DFT results

## LaSn, (001) film, about 13 Å thick, with Sr for the outermost La
PBEsol results
DOS near E_F (about ±0.2 eV): 0.877 states/eV per atom

## HfTiSi(100) surface (P4/nmm), slab thickness = 11.2 Å
HSE06 results
calculated band gap E_g: 0.00 eV

## Hf2ZrTiSe8 (P2/m)
HSE06+D3 results
a-axis lattice constant: 8.951 Å
unit cell dimension b: 3.700 Å
c: 8.989 Å
crystal density: 6.291 g/cm³
average nearest-neighbor distance: 2.616 Å
angle between the a and c axes of the conventional cell: 91.02 degrees

## HfZrCS (P6_3mc), neutral Zr self-interstitial (Zr_{i}), 32-atom simulation cell
r²SCAN+SOC results
DOS near E_F (about ±0.4 eV): 0.298 states/eV per atom

## SrRu2IrGa4 (R-3m), neutral Ga vacancy (V_{Ga}) (4-fold site), 32-atom simulation cell
PBEsol results
DOS near E_F (about ±0.4 eV): 0.596 states/eV per atom

## Ba2CaPd3O6 (Fmmm), substitutional Sb impurity at the Pd site (Sb_{Pd}) (site 2 of 2), site fraction 1/6
PBEsol results
calculated largest eigenvalue gap in the neighborhood of the Fermi level: 0.412 eV
calculated energy gap between occupied and unoccupied states: 0.412 eV

## TiCu2Ga (Fm-3m)
PBEsol results
V/N: 13.1 Å³ per atom

## RhPoBr (C2/m)
HSE06+D3 results
calculated band gap E_g: 1.27 eV

## Sc5CN4(100) surface (I4/m), slab thickness = 10.7 Å
HSE06 results
work function: 3.96 eV

## Ta2WS5Se (Cm)
r²SCAN+D3(BJ) results
average layer spacing d_avg: 6.147 Å

## hcp aluminum (P6_3/mmc), Li at a substitutional site (Li_{Al}), site fraction 1/36
MGGAC results
remark: doubtful
DOS near E_F (about ±0.4 eV): 0.341 states/eV per atom

## PtCu8 (I4/mmm)
r2SCAN results
a-axis lattice constant: 7.680 Å
c: 3.653 Å

## Sc4Sb3Se (Pmm2), neutral antisite Sc on the Sb sublattice (Sc_{Sb}) (site 1 of 3), 32-atom simulation cell
r2SCAN results
average nearest-neighbor outward relaxation at the defect site: 0.075 Å
maximum host-atom displacement: 0.230 Å

## NiAg2Cu2Ir2 (Cm)
MACE-MPA-0 (machine-learned potential) results
remark: doubtful: the cell and its end members may not have kept one structure
excess enthalpy over a mechanical mixture of Cm NiAg2Cu4 and Cm NiAg2Ir4: 82.35 meV/atom

## Ni2AsSe2 (P6_3/mmc), ultrathin sheet, 1-layer slab
LDA results
remark: doubtful: it includes the strain energy of another functional's geometry
E_f: -0.19 eV per atom

## Ta5W4Co (P4/mmm)
SevenNet-l3i5 (machine-learned potential) results
V/N: 16.5 Å³ per atom